Simulation summary

According to optB88-vdW//rev-vdW-DF2, SiHF3_ads → SiHF2_ads + F_ads on silicon-terminated NbSi2(10-12) (remark: the same calculation in rev-vdW-DF2 missed its lab check) has an activation barrier from the adsorbed reactant of 0.39 eV and an energy of the transition state relative to the gas-phase reactant of 0.08 eV.
According to r2SCAN+rVV10//rev-vdW-DF2, CH3CHCH2* decomposition to CH2CHCH2* + H* over Co/Si-terminated CoSi(100) with 15.4 atoms/nm² of predeposited silicon (1.17 nm² cell) (remark: the same calculation in rev-vdW-DF2 missed its lab check on clean surfaces' barriers; the surface itself rearranges; the barrier may be too high, as the path starts above the reactants' lowest state; the layer rearranges into a higher form than its reference, and a lower one may exist; the slab's lower magnetic state isn't used) has an activation barrier from the adsorbed reactant of 1.84 eV.
According to RPBE//rev-vdW-DF2, the reaction Ir(EtCp)* → Ir* + (EtCp)* on Si-terminated IrSi(011) (axes b < a < c) (remark: DFT didn't follow the whole path) has an activation barrier from the adsorbed reactant of 2.88 eV.
According to rev-vdW-DF2, the reaction Al(dmap)(CH3)2* → Al(dmap)(CH3)* + CH3* on Al/Ni-terminated NiAl(110) (dmap: 1-dimethylamino-2-propoxide) (remark: this method missed its lab check) has an activation barrier from the adsorbed reactant of 0.41 eV and an energy of the transition state relative to the gas-phase reactant of -1.02 eV.